Simulation summary

According to scalar-relativistic r²SCAN, an isolated system of one neutral hydrogen atom and one neutral lithium atom (lowest-energy state found, separate α and β spatial orbitals) has a ⟨S²⟩ value at R = 1.2 Å of 0.00.

At the r²SCAN level, a Zn atom (bonded to 4 O; 2.70 Å from the defect) at interstitial H (charge +1; as a hydroxyl; nearest metals Zn at 2.4 Å, Zn at 2.5 Å, Zn at 2.7 Å, Ga at 3.1 Å and Ga at 3.1 Å) in amorphous multicomponent oxide with In, Ga and Zn cations in a mole ratio of 1:2:1 (remark: such values missed their lab check; a learned potential made the glass) shows a nuclear quadrupole coupling constant C_Q of ⁶⁷Zn of -13.1 MHz and an asymmetry ηQ of the quadrupole coupling tensor of 0.52.

According to r²SCAN+rVV10, the V-for-S substitution in freestanding monolayer 2H-WS2 (remark: a lower bound, as the guest's own compounds aren't counted; not checked against measurements) has a neutral defect formation energy (W-rich, V from bcc V) of 2.89 eV and a neutral defect formation energy (S-rich, V from bcc V) of 4.17 eV.

At the r²SCAN+rVV10 level, the reaction Al-O + NH3 → Al-NH2 + H-O of one molecule with one Al-O bond in amorphous Zr2Al2O7 (at one 1.85 Å bond picked as typical, with the attacked Al bonded to 6 O, and the leaving O to 2 Al and 1 Zr at angles of 111° and 114° to the bond) (remark: a learned potential made the glass; other bonds change too; the attacked bond doesn't fully break) shows a ZPE(TS) − ZPE(free gas) − ZPE(empty glass) of 0.01 eV and a ZPE correction to the reaction energy (from the gas-phase molecule and pristine glass) of 0.15 eV.

At the B3LYP-D4/C-PCM with no outer waters level, the aqueous species Pt(C3H4N2)(H2O)3²⁺ (square planar, singlet, ligand bound by 1 ring N, protonated at ring N; ligand, in any protonation state: pyrazole) shows a highest harmonic frequency of 3766 cm^-1.

According to r²SCAN ΔSCF, an O atom (bonded to 1 Ta at 2.03 Å and 2 Hf at 2.07 to 2.11 Å; 1.9 Å into the amorphous HfO2 from the electrode's outer plane) in a stack of HfO2 (amorphous) contacted on both sides by TaN(001) (remark: atoms' shifts narrowly missed their lab check; one small model of the interface; the oxide's binding energies are probably too high) has an O 1s XPS peak position in binding energy (EF = 0, calibrated to one measured peak) of 531.08 eV.

According to r²SCAN-D4//ωB97X-D3(BJ), the gas-phase dissociative electron attachment e⁻ + TeMe(NHMe) → TeMe + NHMe⁻ (remark: not checked against measurements) has a thermochemical reaction threshold ΔE(0 K) of 1.48 eV.

At the B2GP-PLYP-D3(BJ)//ωB97X-D3(BJ) level, dissociative electron attachment to gas-phase C6F6 yielding C6F5⁻ + F (parent molecule: hexafluorobenzene) (remark: not checked against measurements) shows a thermochemical reaction threshold ΔE(0 K) of 2.00 eV.

At the r²SCAN level, an O atom (bonded to 4 Zn; 3.03 Å from the defect) at an O vacancy (charge 0; the missing O was bonded to 1 Ga and 3 Zn; nearest metals Zn at 1.5 Å, Ga at 1.6 Å, Zn at 2.2 Å, Zn at 2.6 Å and Zn at 2.8 Å) in amorphous multicomponent oxide with In, Ga and Zn cations in a mole ratio of 1:1:4 (remark: not checked against measurements; a learned potential made the glass; includes a lasting rearrangement of the glass; with the core hole its sign may differ) shows an initial-state O 1s core-level binding energy shift relative to the O average in the defect-free film of -0.06 eV and a defect-induced initial-state shift in the O 1s binding energy of the same atom of -0.08 eV.

According to GGA-PBEsol, polar orthorhombic (Pca21) HfO2 with Ba on 6.25% of the cation sites and compensating vacancies on 3.12% of the O sites ((001) film at +2% biaxial strain, one quasi-random Hf30Ba2O62 cell) (remark: not checked against measurements) has a calculated electronic band gap (counting any defect levels) of 3.72 eV.

At the r²SCAN+rVV10 level, an unsupported 5-cation-layer (111) slab cleaved from ferroelectric o-HfO2 (Pca21) (polar axis c, with 1 × (O²⁻ added on the positive face and O²⁻ taken off on the negative face) per 45 Å² cell) (remark: not checked against measurements) shows a deviation of the cation interplanar spacing d_1,2 from its bulk value (planes indexed from the surface with positive polarization charge) of 1.5 %, a deviation of the cation interplanar spacing d_2,3 from its bulk value (planes indexed from the surface with positive polarization charge) of -2.2 %, a deviation of the cation interplanar spacing d_3,4 from its bulk value (planes indexed from the surface with positive polarization charge) of -0.8 % and a deviation of the cation interplanar spacing d_4,5 from its bulk value (planes indexed from the surface with positive polarization charge) of -0.6 %.

At the r²SCAN with HSE06 band edges level, Hf at the Sc position in Al7ScN8 in Cm (alloy with ordered site occupancies, growth conditions best suited to forming the defect, μ_Hf − μ_Hf(elemental) = -3.52 eV, μ_Sc − μ_Sc(elemental) = -3.33 eV) (remark: the host itself is unstable; the chemical potentials are unsure; not checked against measurements) shows a defect formation energy ΔHD,q (q = +1, EF = EV) of -2.37 eV, a defect formation energy ΔHD,q (q = -1, EF = EV) of 8.13 eV, a defect formation energy ΔHD,q (q = -2, EF = EV) of 14.05 eV and a defect formation energy E^f for a mid-gap Fermi level of 0.31 eV.

According to r²SCAN on r²SCAN+rVV10 geometries, the reaction Si-OH + H2O → Si-OH + H2O of one molecule with one Si-OH bond in non-crystalline SiO2 with 1 mol of OH per 6 mol of Si (simulation cell Si36O75H6) (r(Si–O) = 1.61 Å, θ(Si–O–H) = 120°, one bond selected for low ETS, attacked Si CN = 4 (O), leaving O CN = 1 (H) + 1 (Si)) (remark: the same calculation in r2SCAN+rVV10 missed its lab check on reaction energies; the glass is a bond-switching model; an exchange, so it measures only a rearrangement of the glass) has an energy change on reaction (starting from the free gas and the empty glass, by-product lost to the gas phase, negative if energetically favoured) of 0.00 eV.

At the transition-state theory on ωB97M-V//r²SCAN+rVV10 level, the reaction RuO4 → RuO4 (which only trades O with the surface, and is left with no bond to it) on a-SiO2 with 4.1 F/nm² (surface cell area 1.45 nm², p = 10 Pa) (remark: r2SCAN+rVV10 missed its lab check on sticking probabilities; its electronic state is in doubt; one patch of a glass that a learned potential made; the slab has a lower form; with estimated vibrations) shows a kB T² d ln k/dT for the reaction from the adsorbed state at 250 °C of 2.45 eV, a base-10 logarithm of the unimolecular rate constant from the adsorbed state in s⁻¹ at 250 °C of -12.5 and a log10 of the reaction probability per surface collision at 250 °C of -23.9.

According to ωB97M-V//ωB97X-D3(BJ), gaseous SnH3 (name: tin trihydride) has an energy of the relaxed cation relative to the cation at the neutral geometry of -0.81 eV and an anion relaxation energy (E_relaxed − E_neutral geometry) of -0.52 eV.

According to PBE0-D3(BJ), the gas-phase reaction SiH2(CO) → SiH2 + CO has a length of the Si-C bond to the dissociating ligand before dissociation of 1.867 Å, a total Wiberg-Mayer bond order to the dissociating ligand of 1.16, a relaxed force constant of the breaking bond of 211 N/m, a Σq_Bader over the atoms of the leaving ligand, reactant state of -0.37 e and an electronic dissociation energy with fragments kept at their geometries in the reactant of 148 kJ mol⁻¹.

At the a collision-limit estimate on ωB97M-V//PBE0-D3(BJ) level, the gas-phase reaction RuF4 → RuF3 + F (remark: not checked against measurements) shows an upper bound on log10(k∞/s⁻¹) at 200 °C of -18.3, an upper bound on log10(k∞/s⁻¹) at 300 °C of -12.1 and an upper bound on log10(k∞/s⁻¹) at 400 °C of -7.7.

According to r²SCAN+rVV10//rev-vdW-DF2, an adlayer of PF3 on Al-terminated RuAl(100) (1.07 nm² cell) (remark: not checked against measurements) has a ΔE_ads per adsorbate (mean, 0.9 nm^-2, negative = exothermic) of -1.65 eV, a ΔE_ads per adsorbate (mean, 1.9 nm^-2, negative = exothermic) of -1.59 eV and a ΔE_ads per adsorbate (mean, 2.8 nm^-2, negative = exothermic) of -1.47 eV.

According to HSE06-D3(BJ)//r²SCAN+rVV10 with a ωB97M-V cluster correction, the etch step (*Ge)SiCl3 → *GeCl + SiCl2(g) (SiCl2 leaving; once the site has reacted with 2 HCl) on Si0.5Ge0.5(100)-(2×1):Cl (one Cl per dimer atom) (starting coordination of the Si site: 3 Cl at 2.03, 2.03, 2.04 Å + 1 Ge at 2.43 Å, scissile bonds 2.03 and 2.43 Å, A_cell = 1.22 nm²) (remark: r2SCAN+rVV10 missed its lab check on barriers; includes the strain of a crowded layer; one random arrangement of the alloy) has a forward barrier height ΔE‡ of 2.02 eV.

At the PBEsol ΔSCF on HSE06 geometries level, an O atom (bonded to 2 Si at 1.62 to 1.65 Å with an angle of 139°; 3.3 Å from the defect's centre; 0.6 Å into the amorphous SiO2 from the Si/SiO2 interface at the channel's lower face) at a Si dangling bond (backed by three Si, a centre of the Pb family) (charge 0; spin moment 1 μB; 0.9 Å into the Si from the Si/SiO2 interface at the channel's lower face) in a stack of HfO2/SiO2 bilayer on (110) silicon (remark: atoms' shifts narrowly missed their lab check; one small model of the interface; the mean of any spin-split line) shows a change in the same atom's O 1s binding energy on introducing the defect of 0.01 eV.

At the scalar-relativistic Hartree-Fock level, an isolated system of one neutral beryllium atom and one neutral sulfur atom (lowest-energy state found, separate α and β spatial orbitals) (remark: unlike r2SCAN's) shows a difference between the numbers of majority- and minority-spin electrons at 0.07 Å of 0.00.

At the GGA-PBEsol level, polar orthorhombic (Pca21) ZrO2 with Ca on 3.12% of the cation sites and Mo on 3.12% of the cation sites (stress-free, one quasi-random Zr30CaMoO64 cell, lowest unconstrained path found for polarization reversal in 32 formula units) (remark: not checked against measurements) shows a ferroelectric switching energy barrier of 19.1 meV per formula unit.

At the rev-vdW-DF2 level, Si(OEt)4 adsorbed on Ru(0001), with a full layer of H in fcc hollows (molecularly adsorbed at 0.99 per nm²) (remark: not checked against measurements) shows an Ead (negative values indicate attraction to the surface) of -0.83 eV.

According to HSE, a complex of Li at the Zn position and N at the O position in IGZO (InGaZnO4) in P2/m (ordered cations, ground-state configuration in each charge state) (remark: the supercell may bias an open shell's anisotropy; not checked against measurements) has a formation energy relative to the unstrained crystal at -1.5% hydrostatic volume strain, charge -1, Fermi energy at the valence band edge of -21 meV, a formation energy relative to the unstrained crystal at +1.5% hydrostatic volume strain, charge -1, Fermi energy at the valence band edge of 10 meV, a ΔE_form (-2% biaxial strain, (001) plane, q = -1, EF at VBM) of 107 meV, a ΔE_form (+2% biaxial strain, (001) plane, q = -1, EF at VBM) of -100 meV, a ΔE^f (q = -1, EF = Ev, σ ∥ [100], ε = -1%) of 8 meV and a ΔE^f (q = -1, EF = Ev, σ ∥ [100], ε = +1%) of -8 meV.

According to ωB97X-D3(BJ), gaseous NH⁻ (doublet, anion of: imidogen) has a zero-point energy correction of 0.200 eV and a harmonic wave number ν̃_harm of 3227 cm^-1.

At the HSE06-D3(BJ)//r²SCAN+rVV10 level, a neutral B atom on Ga's site in GaN(0001)-2×2, N adatom structure, H-covered (1.05 nm² surface cell) (remark: r2SCAN+rVV10 missed its lab check) shows a segregation energy from the fifth atomic layer to the top atomic layer (a covered site) (negative if favourable) of -0.69 eV and a segregation energy from the fifth to the third atomic layer (negative if favorable) of -0.24 eV.

At the r²SCAN level, an O atom (bonded to 2 In and 2 Zn at 1.88 to 2.39 Å) in amorphous multicomponent oxide with In, Ga and Zn cations in a mole ratio of 2:1:3 (no defects, quench #1) (remark: such values missed their lab check; a learned potential made the glass) shows a ¹⁷O QCC (C_Q) of 3.44 MHz and an asymmetry ηQ of the quadrupole coupling tensor of 0.28.

According to transition-state theory on r²SCAN+rVV10, the reaction Si-C + HF → Si-F + H-C of one molecule with one Si-C bond in amorphous Si40O40N18C10H14 cell representing SiOCN with 11 at.% H (at one 1.98 Å bond picked for a low transition state, with the attacked Si bonded to 2 O, 1 N and 1 C, and the leaving C to 2 H and 2 Si at angles of 97°, 109° and 140° to the bond) (remark: not checked against measurements; the glass is a bond-switching model; may be several orders of magnitude too high; no tunnelling or back reaction) has a decadic logarithm of the rate coefficient in s⁻¹ for a molecule in the site neighbouring the bond at 25 °C of -4.7 and a base-10 logarithm of the per-bond reaction rate in s⁻¹ under equilibrium with the gas phase (p = 1 bar, T = 25 °C) of -4.7.

According to CCSD(T)//ωB97X-D3(BJ), the gas-phase dissociative electron attachment e⁻ + EtCOMe → CH3CO + C2H5⁻ (parent molecule: 2-butanone) (remark: not checked against measurements) has a thermochemical reaction threshold ΔE(0 K) of 3.76 eV.

According to B2GP-PLYP-D3(BJ)//ωB97X-D3(BJ), the gas-phase ion-pair formation e⁻ + ZrEtCl3 → ZrCl3⁻ + C2H5⁺ + e⁻ (remark: not checked against measurements; a ground state's spin is unsure; spin-contaminated) has a thermochemical reaction threshold ΔE(0 K) of 9.64 eV.

According to transition-state theory on optB88-vdW//r²SCAN+rVV10, the reaction MoCl5 → MoCl5* (between the inhibitors) at a full inhibitor layer of 1-octanethiol (bound by OctSH → C8H17S* + ½ H2; 5.9 per nm²), less one molecule per cell, on bare Mo(110) (1.54 nm² cell, gas at 10 Pa) (remark: not checked against measurements; each molecule is taken to wait as the bound ion; from a constrained structure, not a true saddle; its electronic state is in doubt; the adsorbed precursor is ionized, so this holds only at about one per cell; the inhibitors move aside, over an unknown barrier; the reference layer relaxed to a lower form; the top may be a constrained point on the way into the layer; with estimated vibrations) has a log10 of the net rate per site in s⁻¹ at 250 °C, ignoring competing reactions of 0.4, a log10 of the net rate per site in s⁻¹ at 400 °C, ignoring competing reactions of 0.3 and a log10 of the net rate per site in s⁻¹ at 550 °C, ignoring competing reactions of 0.1.

At the r²SCAN ΔSCF on r²SCAN+rVV10 geometries level, a Cl atom (in ClGa; bonded to Ga) of reacted GaCl3 (split into ClGa (on Cu) and 2 × Cl (on Cu)) on bare Cu(111) slab (surface coverage 1.14 nm⁻²) (remark: its lab check passed, but had no case like this; other products may be lower) shows a BE(Cl 2p3/2) relative to the Fermi edge with single-line experimental calibration of 198.49 eV.